Calculated properties

Formula, Space group, Method, Computed band gap [eV]
LaCu7O12, Im-3, AM05, 0.00